Calculated properties

When Os replacing Zr in baddeleyite (zirconium oxide) (charge +1, spin 3/2, about C1 symmetry, nucleus: Zr with 7 O at 2.04 to 2.35 Å, 3.38 Å from the atom with the most spin) is calculated with PBEsol on HSE06 geometries, the local spin population from Voronoi analysis is 0.013 electrons.